CsRbCd2P2 (P4mm) (under biaxial strain of -0.8% in the (001) plane) was studied in DFT-PBEsol, where its average volume per atom equals 27.6 Å3/atom.

Within DFT (LDA), RbPdO6Br (P312) (at the lattice parameters of CsPdO6Br) is found to have a static relative permittivity of 9.2.

Within DFT-PBEsol, InGa2Sb3 (I-4m2) is found to have an E_form of -0.09 eV/atom.

Within PET-OMAD-S (machine-learned potential), NbIr (P4/mmm) is found to have a lowest optical phonon frequency at Γ (imaginary shown as negative) of 149.3 cm^-1.

Within DFT (r2SCAN), ZnCdSSe (Pmc21) is found to have a static relative permittivity of 9.3.

GeSiC2 (P-6m2) (+1% uniaxial strain along [11-20], other dimensions held) was studied in r²SCAN+rVV10, where its strain energy equals 2.245 meV per atom and its stress along the uniaxial loading direction (positive for tension) equals 4.909 GPa.

Ag2Te (P63/mmc) was studied in HLE17, where its density of states within about 0.2 eV of the Fermi energy equals 0.063 states/eV per atom.

VRuPtAu (Pmmm) (under biaxial strain of +3% in the (100) plane) was studied in DFT (r2SCAN) (remark: doubtful), where its density of states within about 0.2 eV of the Fermi energy equals 0.736 states/eV per atom, its average Fermi velocity equals 3.147 10⁵ m/s, its spin polarization near EF equals 77.37 %, its largest single-site spin moment (m_max) equals 1.708 μB, its strain energy equals 20.17 meV per atom and its mean in-plane stress σ∥ (positive = tensile) equals 6.698 GPa.

Sc3SeS2 (Immm) was studied in AM05, where its E_form equals -1.79 eV/atom.

TiV2MoS6 (R3) was studied in DFT (r2SCAN), where its E_form equals -1.10 eV/atom.

CdHg2Be2Te5 (R3m) was studied in DFT-PBEsol, where its lowest optical phonon frequency at Γ (imaginary shown as negative) equals 16.24 cm^-1.

Within DFT (r2SCAN), CuCNTe (R3m) is found to have an average volume per atom of 23.3 Å3/atom.